DFT results

With r²SCAN, we obtain for SrSc3As3 (space group C2/m) a volume of 23.7 Å3/atom.
With r²SCAN, we obtain for BaCu4O5 (space group Pmma) a formation energy per atom of -1.16 eV/atom.
With r²SCAN, we obtain for Ga2NbO5 (space group P2_1/m) a ρ of 5.55 g/cm^3, a formation energy ΔE_cp relative to the most competing phases of 256 meV per atom, a cohesive energy per atom of 5.40 eV/atom and a Fermi-level density of states of 0.04 per eV per atom.
With r²SCAN, we obtain for WFe3 (space group Cmcm) a largest atomic magnetic moment of 2.80 μB, a saturation magnetisation μ_0M_s of 1.42 T, an abs(P(E_F)) of 22 % and an energy change from FM to the most stable non-FM ordering of 46 meV per magnetic atom.